First-principles data

r²SCAN+U predicts that LiYVO4 [Pnma] has a shear modulus of 42 GPa and a Young's modulus of 107 GPa.

r²SCAN+rVV10 predicts that Ta3Sb4 [I4/mmm] has a density of 10.12 g/cm³, an energy above competing phases of 220 meV/atom, a cohesive energy of 5.16 eV/atom and a states at Fermi level of 0.33 per eV per atom.

rev-vdW-DF2 gives Sb$_2$SiTe$_4$ [R$\bar{3}$m] a density of 6.10 g/cm³ and an energy above competing phases of 72 meV/atom.

r²SCAN+U gives CoInO$_3$ [R3c] (spin-paired calculation) a calculated band gap of 1.89 eV.

derived from the RPA on the spins' coupling (on r²SCAN+U's orbitals) gives chromium sesquioxide [R32] a lead of the best antiparallel order over parallel spins by the RPA of 86 meV per magnetic atom.

r²SCAN+rVV10 gives CaYTe$_2$ [P6$_3$/mmc] (remark: the magnetic order is undecided) a net magnetic moment of 0.00 μB per atom.

r2SCAN predicts that SrZrNSF [P4/nmm] has a formation energy of -2.72 eV per atom.

r²SCAN+U gives Li$_2$Co(PO$_4$)F [Pnma] a density of 3.44 g/cm³ and an energy above competing phases of -1 meV/atom.

r²SCAN+rVV10 predicts that CdGa2SnSb4 [I-4] has a calculated band gap of 0.00 eV.

r²SCAN+U gives Cu$_4$VO$_4$ [Pban] a formation energy of -1.11 eV per atom.

r²SCAN+rVV10 gives AgSn$_2$Bi$_3$ [P4/mmm] a net magnetic moment of 0.00 μB per atom.

r2SCAN gives NiCoSe$_4$ [Pca2$_1$] a volume of 17.6 Å³ per atom.

r2SCAN gives NaCaY$_2$Mn$_2$Zr$_2$O$_{12}$ [Cc] a largest atomic moment of 3.14 μB, a magnetisation of 0.35 T and a lead of parallel spins over the best other order of 3 meV per magnetic atom.

r²SCAN+rVV10 gives Cu$_3$SiTe [P2$_1$] a calculated band gap of 0.00 eV.

diffusion Monte Carlo on cohesion (with LDA's fixed nodes, against r²SCAN+rVV10) gives vacancy-ordered double perovskite Rb$_2$ZrI$_6$ a correction by diffusion Monte Carlo to the cohesive energy of -0.05 eV per atom.

r²SCAN+U gives Cu$_3$Ir$_4$O$_{12}$ [Im$\bar{3}$] (remark: the magnetic order is undecided) a largest atomic moment of 0.63 μB, a magnetisation of 0.47 T, a size of the spin polarisation at Fermi level of 27 % and a lead of parallel spins over the best other order of 2 meV per magnetic atom.

r2SCAN gives the boron subphosphide(10$\bar{1}$1) surface [R$\bar{3}$m] a surface energy of 2.65 J/m².

r2SCAN gives the Mn$_2$GaC(10$\bar{1}$3) surface [P6$_3$/mmc] a surface energy of 1.58 J/m².

r²SCAN+rVV10 gives Sn$_2$VO$_3$(BO$_3$) [Pc] (remark: the magnetic order is undecided) a largest atomic moment of 1.61 μB, a magnetisation of 0.19 T, a size of the spin polarisation at Fermi level of 89 % and a lead of parallel spins over the best other order of 0.0 meV per magnetic atom.

r2SCAN predicts that SrSc$_2$SiO$_6$ [P2$_1$/c] has a net magnetic moment of 0.00 μB per atom.

r²SCAN+rVV10 predicts that ordered CuTe$_{0.2}$S$_{0.8}$ [Pc] has a formation energy of -0.24 eV per atom.

r²SCAN+U predicts that CrRh$_3$O$_6$ [R3] has a density of 7.31 g/cm³ and an energy above competing phases of 17 meV/atom.

r2SCAN gives Mn2MoSi [Fm-3m] a logarithmic mean energy of the phonons that couple in r2SCAN of 28.5 meV and a product of λ and the phonons' mean square energy in r2SCAN of 206 meV².

r2SCAN gives ZnTi$_4$N$_3$ [P6$_3$/mmc] a formation energy of -1.55 eV per atom.